Computed values

PET-MAD-S 1.6 (machine-learned potential) gives Ga₂InSb₃ (Cmc2₁) a B0 of 46 GPa.